DFT results

## a-InGaZnO4 obtained at a quenching rate of 3 K ps⁻¹, In atom (bonded to 6 O; 2.74 Å from the defect) at interstitial H (charge +1; as a hydroxyl; nearest metals Zn at 2.3 Å, In at 2.7 Å, In at 2.7 Å, In at 2.8 Å and Zn at 3.0 Å)
DFT-r2SCAN results
remark: not checked against measurements; a learned potential made the glass; without the cell's charged background, about 0.2 eV higher per unit of positive charge; with the core hole its sign may differ
initial-state contribution to the In 1s binding energy shift from the average over In atoms in the defect-free film: -0.02 eV
In 1s binding energy shift in the initial-state approximation, relative to the same atom without the defect: 0.19 eV